First-principles data

Ba3Ti2SnO9 (Cmmm)
functional: LDA
theoretical band gap: 2.14 eV

Ti2CO (R-3m)
functional: PBEsol
heat of formation: -1.87 eV per atom